Simulation summary

Ir_i in α-aluminum oxide (defect charge of -1) was studied in DFT (r2SCAN), where its Bader charge of Al (one atom 2.9 Å from the defect's centre) equals 2.52 e, its Bader charge of O (mean over 2 atoms 2.9 Å from the defect's centre, the lower in value of 2 sorts there) equals -1.66 e, its Bader charge of O (one atom 2.9 Å from the defect's centre, the higher in value of 2 sorts there) equals -1.61 e, its Bader charge of O (mean over 2 atoms 3.0 Å from the defect's centre, the lower in value of 2 sorts there) equals -1.67 e, its Bader charge of O (one atom 3.0 Å from the defect's centre, the higher in value of 2 sorts there) equals -1.57 e and its Bader charge of O (one atom 3.2 Å from the defect's centre) equals -1.67 e.